Simulation summary

formula & theory & remark & thermodynamic threshold (T = 0 K) [eV] \\
\hline
gas-phase reaction e + SiH2Br2 → SiH2Br + Br⁺ + 2e & PBE0-D3(BJ)//ωB97X-D3(BJ) & not checked against measurements & 15.61 \\